Calculated properties

r2SCAN+U shifted to the HSE06 gap gives Mn1 O6 Sb1 Sn1 in C2/c a computed absorption onset relative to the band gap of 0.25 eV, a photon energy at which the direct absorption coefficient reaches 10 μm⁻¹ of 2.80 eV, a coefficient of direct absorption for 589 nm light of 0.00 per μm and a theoretical maximum power conversion efficiency of a 0.5 μm thick solar cell from direct absorption of 11.6 %.
r2SCAN predicts that Y8C3OSe4 in R-3m has a 450 nm reflectance of 28 %, a 550 nm reflectance of 30 %, a 633 nm reflectance of 29 % and a 650 nm reflectance of 28 %.
r2SCAN+rVV10 predicts that Br5 Cs2 Rb1 Sr1 in Immm has a Bader partial charge averaged over Cs sites of 0.85 e, a Bader partial charge averaged over Rb sites of 0.91 e, a Bader partial charge averaged over Sr sites of 1.55 e and a Bader partial charge averaged over Br sites of -0.83 e.
r2SCAN predicts that SrNiZrS3 in Cmcm has a number of 3d electrons per nickel atom in filled states of 8.9, a Ni 3d-band center vs. E_F (occupied states) of -1.69 eV, a number of 4d electrons per zirconium atom in filled states of 2.9, a number of 3p electrons per sulfur atom in filled states of 4.9 and a S 3p-band center vs. E_F (occupied states) of -4.66 eV.